Task: estimate the MS2 result for YbPO4 (I41/amd).
Answer: spin magnetic moment of Yb 0.96 μB